Computed values

zinc-blende AsGa, H in an interstitial position next to an O-for-As substitution, charge +1, spin 1/2, about Cs symmetry, nucleus: As with 4 Ga at 2.43 to 2.45 Å, 2.43 Å from the atom with the most spin, mean of 2 alike; HSE06 (remark: this charge is never the stable one); ⁷⁵As nuclear quadrupole coupling constant: 10.4 MHz; asymmetry parameter η: 0.50; ∫(ρ↑ − ρ↓) dV over the atom's Voronoi cell: 0.052 electrons; net s-electron spin within the atom's projector augmented-wave sphere: 0.002 electrons; l = 1 component of the spin population in the atom's PAW sphere: 0.021 electrons; d-projected spin magnetization within the atom's PAW sphere: 0.002 electrons